freestanding (-111)-oriented monoclinic Hf0.5Zr0.5O2 (P21/c) thin film with a thickness of 6 cation layers, Hf and Zr in alternate planes, bare, doped with 2 La for Hf and 1 O vacancy per 44 Å² cell, dopants in the middle layers by r²SCAN+rVV10 (remark: not checked against measurements) → La solution energy with hexagonal La2O3 as reactant and monoclinic HfO2 as product 0.991 eV per La, vacuum-level step change abs(ΔE_vac(doped) − ΔE_vac(undoped)) 0.32 eV
vacuum-separated HfO2 (101) slab containing 6 cation planes and constructed from the tetragonal structure (space group P42/nmc), indexed on a 3.6 × 3.6 × 5.2 Å cell, bare, doped with 2 La for Hf and 1 O vacancy per 45 Å² cell, dopants in the outermost cation layer by r²SCAN+rVV10 (remark: not checked against measurements; the doped film is only metastable) → La solution energy with hexagonal La2O3 as reactant and monoclinic HfO2 as product -1.115 eV per La, change in vacuum-level discontinuity on dopant incorporation (surface near the dopants minus remote surface) -0.52 eV
isolated slab with 6 metal-atom layers built from bulk ferroelectric Pca21 ZrO2 in the (100) orientation, polar axis c, 1×2 cell, bare, doped with 1 La for Zr and 1 interstitial H per 51 Å² cell, dopants in the outermost cation layer by r²SCAN+rVV10 (remark: not checked against measurements; the doped film is only metastable) → dopant solution energy (H2O and hexagonal La2O3 consumed, monoclinic ZrO2 formed) -1.907 eV per La, change in vacuum-level discontinuity on dopant incorporation (surface near the dopants minus remote surface) -0.90 eV